Simulation summary

Compound  System  Functional  Remark  Bader charge on Si at the site of attack [e]  QTAIM charge of the leaving C atom [e]  Bader charge of the molecule-derived Cl [e]  net atomic charge of the transferred H from Bader analysis [e]
amorphous SiOCN with 11 at.% H (Si40O40N18C10H14 model)  reaction Si-C + HCl → Si-Cl + H-C of one molecule with one Si-C bond, at one 1.88 Å bond picked as typical, with the attacked Si bonded to 2 O, 1 N and 1 C, and the leaving C to 4 Si at angles of 105°, 111° and 122° to the bond, with the molecule beside it, before it reacts  r²SCAN+rVV10  the glass is a bond-switching model  3.06  -2.73  -0.44  0.41